Simulation summary

At the r2SCAN with HSE06 band edges level, an Al self-interstitial (Al_{i}) in barium aluminum oxide BaAl4O7 (No. 31) (remark: further charges may be stable) shows a transition level above valence band (+3/+2) of 2.77 eV, a transition level below conduction band (+3/+2) of 3.29 eV, a transition level above valence band (+2/+1) of 4.33 eV, a transition level below conduction band (+2/+1) of 1.73 eV, a transition level above valence band (+1/0) of 6.01 eV and a transition level below conduction band (+1/0) of 0.05 eV.
According to r2SCAN with HSE06 band edges, substitutional P on the Ta site (PTa) in B-ditantalum pentoxide (No. 15) has a transition level above valence band (+2/0) of 1.29 eV, a transition level below conduction band (+2/0) of 3.40 eV, a transition level above valence band (0/-2) of 3.81 eV and a transition level below conduction band (0/-2) of 0.88 eV.
According to HSE06, substitutional Zr on the Y site (ZrY) in YCuTeS (No. 14) has a transition level above valence band (+1/0) of 0.88 eV and a transition level below conduction band (+1/0) of 0.25 eV.
At the DD-RSH-CAM level, substitutional Cl on the Se site (ClSe) in RhSbSe (No. 198) (remark: further charges may be stable) shows a transition level above valence band (+1/0) of 0.96 eV and a transition level below conduction band (+1/0) of 0.05 eV.
According to HSE06, substitutional Al on the Mg site (AlMg) in MgGa2SiAs4 (No. 121) has a transition level above valence band (+1/0) of 1.54 eV and a transition level below conduction band (+1/0) of 0.01 eV.
According to HSE06, substitutional Co on the Mg site (CoMg) in Mg2OSe (No. 59) (site 2a: 0.25 0.25 0.17) has a transition level above valence band (0/-1) of 2.28 eV and a transition level below conduction band (0/-1) of 1.29 eV.
According to DD-RSH-CAM, substitutional W on the Nb site (WNb) in columbite-type magnesium metaniobate (remark: further charges may be stable) has a transition level above valence band (+1/0) of 4.36 eV, a transition level below conduction band (+1/0) of 2.17 eV, a transition level above valence band (0/-1) of 5.19 eV, a transition level below conduction band (0/-1) of 1.35 eV, a transition level above valence band (-1/-3) of 5.71 eV and a transition level below conduction band (-1/-3) of 0.83 eV.
According to PBE0, substitutional Si on the Hf site complexed with substitutional Sc on the Hf site (SiHf–ScHf) in o-hafnium(IV) oxide (No. 29) (remark: the host may rearrange around Sc_Hf–Si_Hf(+1)) has a transition level above valence band (+1/0) of 0.98 eV.
At the r2SCAN with HSE06 band edges level, substitutional Dy on the Hg site (DyHg) in ordered Hg0.5Cd0.5O (No. 12) (remark: The perfect crystal gains by a distortion that a defect or a carrier set off in the larger supercell, so it is probably unstable at 0 K, and these numbers are for the undistorted form; 4f levels left out) shows a transition level above valence band (+1/0) of 1.86 eV and a transition level below conduction band (+1/0) of 0.07 eV.
According to r2SCAN+rVV10 with HSE06 band edges, substitutional N on the Te site (NTe) in wurtzite cadmium(II) telluride has a transition level above valence band (0/-1) of 0.07 eV and a transition level below conduction band (0/-1) of 1.54 eV. When CdTe (F-43m) is measured, the defect level above the valence band is 57 meV (for N, acceptor, Te site, hole concentration 2.75e17 cm-3, C-V and photoluminescence).
At the DD-RSH-CAM level, a vacancy on the S sublattice (VS) in potassium dysprosium sulfide KDyS2 (No. 166) (remark: further charges may be stable; 4f levels left out) shows a transition level above valence band (+2/+1) of 2.51 eV, a transition level below conduction band (+2/+1) of 1.46 eV, a transition level above valence band (+1/0) of 3.36 eV and a transition level below conduction band (+1/0) of 0.61 eV.
At the r2SCAN with HSE06 band edges level, Al on Sn's site in Be2SnGeP4 (I-4) shows a transition level above valence band (0/-1) of 0.04 eV and a transition level below conduction band (0/-1) of 1.59 eV.